Simulation summary

Se-substituted InSb (F-43m, 1.56% Se occupancy on the Sb site, 2.3×10²⁰ cm⁻³), neutral dopant repeated periodically, cell clamped at the dopant-free r2SCAN+rVV10 lattice, SO coupling ignored by DFT-r2SCAN (remark: the same calculation in HSE06 missed its lab check; the band is ill-defined at some k-points; the sampled k-points may miss some valleys) => optical effective mass of the electrons 0.162 m_e, unscreened plasma energy 1.38 eV
reaction Al(CH3)2Cl* → Al(CH3)2* + Cl* on Al-terminated RuAl(100) precovered with 2.5 Me-amd per nm², 1.61 nm² cell, Me-amd: N,N'-dimethylacetamidinate by optB88-vdW//rev-vdW-DF2 (remark: the same calculation in rev-vdW-DF2 missed its lab check on clean surfaces' barriers; the saddle has no imaginary mode on a rigid slab; the layer rearranges into a higher form than its reference, and a lower one may exist; any barrier to entering the layer is left out) => energy of the transition state relative to the gas-phase reactant -1.17 eV
RuSi [Pm3̄m, No. 221], vacancy-mediated migration of Au, Ru-site species + V_Ru pair, chemical-potential range cut off by elemental precipitation or spontaneous vacancies, stability against other compounds not imposed by optB86b-vdW on r2SCAN geometries (remark: the same calculation in r2SCAN missed its lab check; may not be converged with the cell's size; an upper bound; diffusion in real samples may be far faster) => activation energy of diffusion with equilibrium vacancies (Ru-rich) 4.52 eV, activation energy of diffusion with equilibrium vacancies (Si-rich) 3.92 eV
alpha-Al₂O₃, S_{O}, defect charge +4, off-center S resembling an interstitial next to a vacancy, scattering by free carriers excluded, 1e20 defects per cm³, at 300 K within the RTA by PBEsol (partly with r2SCAN force constants) + T-matrix and Boltzmann transport (remark: the same calculation in r2SCAN missed its lab check on dopants that give free carriers; the defect's scattering is probably a little low) => phonon frequency (below which 50% of the heat is carried) 3.7 THz, phonon mean free path (below which 50% of the heat is carried) 46 nm
a-SiO₂ with 4.1 surface OH sites per nm², band of the N-C stretch of CH3 bonded to N (mixed with the N-C stretch of CH2 bonded to C and N; the higher in wavenumber of 2 such; one mode per cell) at the reacting site before the step (O)2Hf(NEtMe)2* + H2O → (O)2Hf(NEtMe)(OH)* + HNEtMe (earlier: Hf(NEtMe)4 binds at O-H and loses NEtMe as HNEtMe, then the grafted group loses NEtMe as HNEtMe to another O-H), in-plane cell area of 1.5 nm² by r2SCAN+rVV10 (remark: such values missed their lab check in r2SCAN+rVV10; one small patch, and a learned potential made the glass) => harmonic wavenumber 1156 cm-1
wurtzite AlN, Sb_{N}, total magnetic moment 1 μB for q = +1 and 0 μB for q = 0 by DD-r2SCAN + one-dimensional multiphonon theory with HSE06 coupling (remark: the carrier changes its orbital on the way; from an extrapolated curve; such values missed their lab check badly, and real capture can be far faster) => direct multiphonon capture cross-section at 300 K (hole capture at charge 0) 2.1e-21 cm²
In-N bond breaking by H2O in the water-solvated InCl₂(H₂O)-NHIn(OH)₂(H₂O) cluster model of InN, neat H₂O, hydrolytic route, 3 added explicit H₂O by LC-ωPBE-D3(BJ)/SMD//B3LYP-D4 (remark: this method missed its lab check; the change with temperature is unreliable; the metal has fewer neighbors than in many solids, so may react far more easily than its film; the metal may hold too few waters; ωB97M-V's barriers on metals are below measured ones; forms with a further bridge, which can be much lower, were left out) => log10 of the Eyring rate per bond in s⁻¹ (80 °C, in pure water) 3.4, log10 of the Eyring rate per bond in s⁻¹ (160 °C, in pure water) 5.1
adsorbate-free Si₀.₅Ge₀.₅(100) with p(2×2) dimer buckling, one impact of a neutral 50 eV Ar atom, incident at 55° from the normal, on a line that passes 1.65 Å from Ge at the top and 1.99 Å from Ge 1.5 Å below the top, slab at 0 K, at the moment of the greatest force on the projectile by r2SCAN+rVV10 on r2SCAN geometries (remark: not checked against measurements; one trajectory, not a mean) => potential energy (relative to the slab at rest and the projectile far away) 10.57 eV
second intermediate in the F⁻-mediated aqueous cleavage of the Si-Si bond of the silicon model cluster SiF₃-SiH(SiH₃)₂, 3 further explicit waters, etchant at 1 mol/L, associative path; at this point: adduct by ωB97M-V/SMD//B3LYP-D4 => Si-Si Wiberg bond order (bond to the leaving group) 0.78, intrinsic atomic orbital charge on the central Si 1.72 e, intrinsic atomic orbital charge on the leaving Si -0.12 e, Si-O Wiberg bond order (new bond) 0.34
amorphous Ga-Zn oxide (Ga:Zn = 5:1), O atom (bonded to 2 Ga and 1 Zn; 3.13 Å from the defect) at an O vacancy holding two H (charge +2; as one H on metal and a hydroxyl; the missing O was bonded to 3 Ga; nearest metals Ga at 1.6 Å, Ga at 2.6 Å, Ga at 3.0 Å, Ga at 3.3 Å and Ga at 3.3 Å) by DFT-r2SCAN (remark: not checked against measurements; a learned potential made the glass; without the cell's charged background, about 0.2 eV higher per unit of positive charge; with the core hole its sign may differ) => initial-state O 1s binding-energy shift (relative to its element's mean in the defect-free film) -0.02 eV, initial-state O 1s binding-energy shift (relative to the same atom without the defect) 0.00 eV
elementary step MoI₄(ads) + SiI₃(ads) → MoI₃(ads) + SiI₄(ads) on Mo/Si-terminated tetragonal MoSi₂(110) by r2SCAN+rVV10//rev-vdW-DF2 (remark: this method puts whole depositions too far uphill) => reaction energy (each species adsorbed separately) 1.40 eV
fluorinated (1̄11) surface of monoclinic HfO₂ with 18.3 fluorine atoms per square nanometer, one impact of a neutral 25 eV Ar atom, off-normal angle 55°, line of incidence missing F at 1.2 Å above the top by 1.61 Å and F at 0.3 Å above the top by 1.79 Å, substrate at 0 K, z measured downward from the highest host atom, z < 0 above by r2SCAN molecular dynamics (remark: one trajectory, not a mean) => distance from the projectile to its nearest atom (at 1.2 fs) 3.25 Å, distance from the projectile to its nearest atom (at 7.1 fs) 2.88 Å, distance from the projectile to its nearest atom (at 13 fs) 2.63 Å, distance from the projectile to its nearest atom (at 18.9 fs) 2.54 Å, distance from the projectile to its nearest atom (at 24.9 fs) 2.59 Å, distance from the projectile to its nearest atom (at 30.8 fs) 2.14 Å
CoTi [Pm3̄m, No. 221], C trapped at a vacancy of Co, C with 2 Co and 4 Ti neighbors by DFT-r2SCAN (remark: run without spin, though r2SCAN and PBEsol would make the crystal ferromagnetic) => vibrational energy ħω of C in the fixed host (lowest of three modes) 75 meV, vibrational energy ħω of C in the fixed host (middle of three modes) 76 meV, vibrational energy ħω of C in the fixed host (highest of three modes) 87 meV
wurtzite CdSe [P6₃mc, No. 186], Pd_{Cd} by r2SCAN+rVV10 with HSE06 band edges => highest stable charge 1 e, lowest stable charge -1 e
Cd-alloyed BaTiO₃ perovskite with 1 Cd on the Ba sublattice per 8 formula units, stress-free, space group Cm, pseudocubic axes a ≤ b ≤ c by r2SCAN+rVV10 (remark: not checked against measurements; functionals give different space groups; includes local shifts around the defects) => mean polar displacement of Ti along a 0.042 Å, mean polar displacement of Ti along b 0.042 Å, mean polar displacement of Ti along c 0.185 Å
gaseous Hf(SiCl3)(NMe2)3, name: tris(dimethylamido)(trichlorosilyl)hafnium by G0W0@ωB97X-D3(BJ)//ωB97X-D3(BJ) (remark: not checked against measurements) => binding energy of occupied level 13 (counted from the highest, with levels of like energy grouped) 15.4 eV, binding energy of occupied level 14 (counted from the highest, with levels of like energy grouped) 15.7 eV, binding energy of occupied level 15 (counted from the highest, with levels of like energy grouped) 15.7 eV, binding energy of occupied level 16 (counted from the highest, with levels of like energy grouped) 16.4 eV, binding energy of occupied level 17 (counted from the highest, with levels of like energy grouped) 16.6 eV, binding energy of occupied level 18 (counted from the highest, with levels of like energy grouped) 20.1 eV
Ge(100)-(2×1) with 0.5 ML OH and 0.5 ML H, one of each per dimer, every OH on the same side of the dimer row, reaction O-H* + SiCl4 → O-SiCl3* + HCl (first ligand exchange), A = 1.28 nm² per surface cell by r2SCAN+rVV10 (remark: not checked against measurements) => adsorption energy before reaction (negative if bound) -0.51 eV, reaction energy (from the separated reactants to the separated products) -0.60 eV, reaction energy (from the separated reactants to the adsorbed products, before desorption) -0.99 eV, desorption energy of the gaseous product 0.39 eV
amorphous In-Ga-Zn oxide (In:Ga:Zn = 3:1:1), In atom (with a share of the trapped electrons; neighbours O at 2.11, 2.16, 2.16 and 2.20 Å; nearest metal Zn at 2.58 Å; 2.67 Å from the defect) at interstitial H (charge -1; as a hydroxyl; nearest metals Ga at 2.5 Å, In at 2.6 Å, In at 2.7 Å, Zn at 2.8 Å and In at 2.8 Å) by HSE06 ΔSCF on r2SCAN geometries (remark: not checked against measurements; a learned potential made the glass; it may ionize in a larger cell; metals trap two of the electrons, and in HSE06 such forms are almost never as stable as charge +1; without the cell's charged background, about 0.2 eV higher per unit of positive charge) => core-level In 3d binding-energy shift (relative to its element's mean in the defect-free film) -0.86 eV
LiTaO₃ [R3c, No. 161], isostructural with LiNbO₃, stretched biaxially to equal strains in the (0001) plane, thickness free to change by RPBE (remark: the structure may change to another form before the highest stress; past the first instability in r2SCAN) => mean in-plane true stress (at 12% biaxial strain) 13.0 GPa, mean in-plane true stress (at 14% biaxial strain) 16.3 GPa, mean in-plane true stress (at 16% biaxial strain) 18.6 GPa, mean in-plane true stress (at 18% biaxial strain) 20.0 GPa, mean in-plane true stress (at 20% biaxial strain) 20.5 GPa, mean in-plane true stress (at 22% biaxial strain) 20.1 GPa
initially bare α-MoO3(010), after adsorbing 3.1 HBr per nm², 1.29 nm² cell by r2SCAN+rVV10 (remark: a rebuilt layer, which a real surface needn't reach; the slab may be too thin) => highest occupied level of the slab's upper half (relative to vacuum) -6.72 eV, lowest unoccupied level of the slab's upper half (relative to vacuum) -6.41 eV
rock-salt TiN, Mn–vacancy pair moving on the Ti sublattice, path: the lowest for long-range travel by DFT-PBEsol (remark: not checked against measurements) => migration barrier 3.34 eV
a bilayer of boron phosphide on MoSSe (S-Mo-Se from the bottom) in AbA Ca stacking, sites lettered from the bottom, anions in capitals, strained to a common lattice by HSE06 on r2SCAN+rVV10 geometries (remark: not checked against measurements) => valence band maximum relative to the vacuum above (at K) -5.397 eV, share of the valence band maximum on layer 1 from the bottom 55 %, share of the valence band maximum on layer 2 from the bottom 45 %, conduction band minimum relative to the vacuum above (at K) -4.111 eV, share of the conduction band minimum on layer 1 from the bottom 5 %, share of the conduction band minimum on layer 2 from the bottom 95 %
one additional B atom incorporated in an amorphous Ti₃₅Si₂₂N₄₃ matrix, in one cell, at the most stable site, with nearby atoms N 1.48, Si 2.05, Si 2.14, Ti 2.26, Ti 2.33, Ti 2.52, Ti 2.88 Å away by DFT-r2SCAN (remark: a learned potential made the glass) => vibrational frequency of B in the fixed host (lowest of three modes) 420 cm⁻¹, vibrational frequency of B in the fixed host (middle of three modes) 519 cm⁻¹, vibrational frequency of B in the fixed host (highest of three modes) 813 cm⁻¹
zinc-blende GaP [F4̄3m, No. 216], (v_{Ga} + Si_{Ga}) complex, charge -2, atom: P with 1 Si at 2.22 Å and 2 Ga at 2.36 Å, 2.2 Å from the defect by r2SCAN ΔSCF (remark: such values missed their lab check, which had only other elements; one k-point can split like atoms by about 0.3 eV) => core-level P 2p binding-energy shift (relative to the perfect crystal) -0.88 eV, initial-state part of the P 2p shift (relative to the perfect crystal) -0.94 eV, final-state (screening) part of the P 2p shift (relative to the perfect crystal) 0.06 eV